First-principles data

- [Au(C<sub>2</sub>H<sub>8</sub>N<sub>2</sub>)(OH)](aq), linear, singlet, ligand bound by 1 amine N; ligand, in any protonation state: ethylenediamine: B3LYP-D4/C-PCM with no outer waters highest normal-mode frequency (harmonic) 3786 cm^-1
- AbC CbA-stacked SnSSe/HfSe<sub>2</sub> heterobilayer with SnSSe on top, ordered Se-Sn-S from the bottom, atomic planes listed from the bottom, A/B/C for anions, layers strained to share one in-plane unit cell: rev-vdW-DF2 (remark: not checked against measurements) ΔV (top vacuum − bottom vacuum) -285.6 mV